First-principles data

[r2SCAN+rVV10] short-circuited Pd/PbZr0.5Ti0.5O3/Pd heterostructure (tetragonal P4mm film, all layers (001)-oriented), 16 cation planes thick, ending in (Zr,Ti)O2 below and PbO above, ordered alloy, fcc Pd strained to fit the film, single domain, polarized away from the top interface, at the interface that the polarization points toward (remark: not checked against measurements; an interface reacted): areal density of contacts from the film's O to the electrode's Pd = 12.6 per nm², shortest length of contacts from the film's O to the electrode's Pd = 2.38 Å, mean length of contacts from the film's O to the electrode's Pd = 2.38 Å, areal density of contacts from the film's Zr to the electrode's Pd = 12.6 per nm², shortest length of contacts from the film's Zr to the electrode's Pd = 2.84 Å, mean length of contacts from the film's Zr to the electrode's Pd = 2.84 Å